Simulation summary

* silicon substituting for tungsten at the (211) twin boundary in C11b WSi<sub>2</sub>, antisite atoms at a planar density of 1 per 0.85 nm²: r2SCAN meta-GGA (remark: not checked against measurements) energy change on moving the solute from a substitutional site in bulk WSi<sub>2</sub> to the most stable segregation site -2.57 eV
* B substituting for Si at the coincidence interface of tetragonal WSi2(110) with Ti-terminated TiN(111), substituting for Si 0.6 Å from the interface plane, one solute atom per 0.71 nm², matched at 4:9 surface cells, rotated by 0.2°, TiN strained by 1.2% and 0.4%: r2SCAN meta-GGA (remark: not checked against measurements; an idealized interface, with no sites tried inside the TiN) energy change on moving the solute from a substitutional site in bulk WSi<sub>2</sub> to the segregation site -0.32 eV